DFT results

SnO2 with an amorphous structure, reaction Sn-O + H2O → Sn-OH + H-O of one molecule with one Sn-O bond, prior to adsorption, one representative bond of length 2.22 Å between the Sn to be attacked (bound to 7 O) and the leaving O (bound to 3 Sn, at 113° and 139° to the bond)
functional: r²SCAN+rVV10
remark: a learned potential made the glass
net Bader charge of the tin atom under attack: 2.58 e
QTAIM charge of the leaving O atom: -1.29 e